Computed values

We ran PBEsol ΔSCF on HSE06 geometries on a Hf atom (bonded to 5 O at 1.97 to 2.09 Å; 3.8 Å from the defect's centre; 1.5 Å into the orthorhombic Hf0.5Zr0.5O2 from the interface) at an O vacancy with added N (charge +5; 1.0 Å into the amorphous SiO2 from the interface) in a stack of interface model of orthorhombic Hf$_{0.5}$Zr$_{0.5}$O$_2$(100) on a-SiO$_2$ (remark: atoms' shifts narrowly missed their lab check; one small model of the interface; the alloy is an ordered stand-in; includes a wider rearrangement of the stack; atoms move off their sites; the passivant doesn't stay bonded at the defect; the frozen core made Hf's shifts 21% too large in test molecules) and found that its Hf 4f BE shift with respect to the mean line of pristine o-Hf$_{0.5}$Zr$_{0.5}$O$_2$ is 0.92 eV, its initial-state contribution to the Hf 4f core-level shift, referenced to the mean line in defect-free orthorhombic Hf$_{0.5}$Zr$_{0.5}$O$_2$ is 0.78 eV and its Hf 4f core-level shift due to final-state effects, taking as reference the mean line inside the defect-free orthorhombic Hf$_{0.5}$Zr$_{0.5}$O$_2$ film is 0.14 eV.